Within rev-vdW-DF2//r2SCAN+rVV10, the reaction O-[C3H9Si]* + MoO2Cl2 → O-MoO2Cl* + [C3H9Si]Cl at a full inhibitor layer of (dimethylamino)trimethylsilane (bound by SiMe3(NMe2) + H* → SiC3H9* + C2H7N; 2.8 per nm²), less one molecule per cell, on amorphous SiO₂ surface with an OH density of 4.1 nm⁻² (1.45 nm² cell) (remark: not checked against measurements; one patch of a glass that a learned potential made; the slab has a lower form) is found to have a ΔETS (vs. separated reactants) of 1.13 eV, an activation energy from the adsorbed state of 1.48 eV, a ΔE, separated reactants → adsorbed products of -0.17 eV and a ΔE, separated reactants → separated products of 0.35 eV.